| compound | system | functional | remark | result |
|---|---|---|---|---|
| bare molybdenum(110) | TaCl5 adsorbed on a full inhibitor layer of aniline (bound by aniline → C6H6N* + ½ H2; 2.6 per nm²), 1.54 nm² surface unit cell | transition-state theory on rev-vdW-DF2//r2SCAN+rVV10 | not checked against measurements; with estimated vibrations | Arrhenius desorption activation energy of the intact molecule at 400 °C 0.73 eV; log10 of the molecular desorption rate constant in s⁻¹ at 250 °C 10.5; log10 of the molecular desorption rate constant in s⁻¹ at 400 °C 12.1; log10 of the molecular desorption rate constant in s⁻¹ at 550 °C 13.1 |
| cleavage of the acetylacetonate ligand from adsorbed AlH(acac) on Al/Ir-terminated IrAl(110) (both fragments remaining adsorbed) | acac: acetylacetonate | rev-vdW-DF2 | the saddle has no imaginary mode on a rigid slab; the surface itself rearranges; the barrier may be far too high, as the path may not begin at the reactant's lowest pose | aluminum-oxygen distance in the activated complex (bond being broken) 2.74 Å; net Bader charge on the adsorbate in the activated complex -0.66 e; zero-point energy correction to the forward activation energy -0.07 eV |
| Si(100)-(2×1), with one NH2 and one H on each dimer, and every NH2 on the same side of the row | Cl atom (bonded to Si; one of 2 alike) of intact adsorbed SiHCl3, coverage 0.85 per nm² | r2SCAN ΔSCF on r2SCAN+rVV10 geometries | not checked against measurements | ΔEB(Cl 2p3/2) relative to Si-bonded Cl in SiHCl3 gas -2.79 eV; ΔBE_initial(Cl 2p3/2) vs. Cl bonded to Si in SiHCl3(g) -1.32 eV; Cl 2p3/2 final-state shift (screening part only) vs. Si-bonded Cl in SiHCl3(g) -1.47 eV |
| Cu/Cu(111), single adatom at an A-type step with alternating Cu and Co edge atoms | - | transition-state theory on RPBE with PBEsol's prefactor | the same calculation in r2SCAN+rVV10 missed its lab check on barriers; the added element's arrangement is assumed | single-path rate of adatom descent at the step via the hopping mechanism at 25 °C 21000 s⁻¹; single-path rate of adatom descent at the step via the hopping mechanism at 100 °C 860000 s⁻¹; single-path rate of adatom descent at the step via the hopping mechanism at 250 °C 5.8e+07 s⁻¹; single-path rate of adatom descent at the step via the hopping mechanism at 400 °C 6.1e+08 s⁻¹ |
| amorphous indium gallium oxide with an atomic In:Ga ratio of 1:1 | O atom (bonded to 1 In and 2 Ga at 1.81 to 2.30 Å), quenched structure 2, no defects | DFT (r2SCAN) | such values missed their lab check; a learned potential made the glass | ¹⁷O quadrupole coupling constant (C_Q) 6.22 MHz; EFG tensor asymmetry 0.34 |
| unsupported (-111) nanosheet comprising 6 cationic layers of m-Hf0.5Zr0.5O2 (P21/c) | Hf and Zr in alternate planes, bare, doped with 2 Gd for Hf and 1 O vacancy per 44 Å² cell, dopants in the outermost cation layer | PBEsol on r2SCAN+rVV10 geometries | not checked against measurements | energy of solution of bixbyite Gd2O3 with formation of monoclinic HfO2 -0.392 eV per Gd; Δ(E_vac,near − E_vac,far) on doping (faces near to and far from the dopants) -1.11 eV |
| amorphous In-Ga-Zn oxide (In:Ga:Zn = 1:3:2) | O atom (bonded to 1 In, 1 Ga and 2 Zn; to 1 In, 1 Ga and 1 Zn without the defect; 3.08 Å from the defect) at an O vacancy (charge 0; the missing O was bonded to 1 In and 2 Ga; nearest metals Ga at 1.5 Å, Ga at 1.6 Å, In at 2.7 Å, Zn at 3.3 Å and In at 3.5 Å) | LAK on r2SCAN geometries | such values missed their lab check; a learned potential made the glass | ¹⁷O quadrupole coupling constant (C_Q) -2.82 MHz |
| transfer of one hydrogen atom from adsorbed MoO2(NH2)Br2 to the Mo/N-terminated β-Mo2N(001) surface to leave adsorbed MoO2(NH)Br2 | - | r2SCAN+rVV10//rev-vdW-DF2 | this method puts whole depositions too far uphill | ΔrE for separately adsorbed species 0.59 eV |